Compound; System; Theory; Remark; Adsorption energy for molecular (undissociated) adsorption, negative if favorable [eV]
methyl-functionalized amorphous SiO2 (model of SiOCH) with 2.8 Si-CH3/nm² and 1.4 OH/nm²; TaCl5 adsorbed, 1.45 nm² periodic slab model; optB88-vdW//r²SCAN+rVV10; "not checked against measurements; one patch of a glass that a learned potential made; the slab may have a lower form"; -1.02